Calculated properties

| Crystal | Space group | Functional | Remark | Ratio of bulk modulus to shear modulus | vl [km s⁻¹] | Transverse elastic wave velocity vt [km s⁻¹] | Debye velocity [km s⁻¹] | Debye temperature θD [K] | Minimum lattice thermal conductivity [W/m-K] |
|---|---|---|---|---|---|---|---|---|---|
| Co22B6Sb | Fm-3m | DFT (r2SCAN) | metallic, and in good metals electrons carry most of the heat | 2.19 | 6.60 | 3.52 | 3.93 | 545 | 1.6 |
| Na3CrP2O8 | C2/m | r2SCAN+U | - | 1.72 | 7.00 | 4.01 | 4.46 | 594 | 1.7 |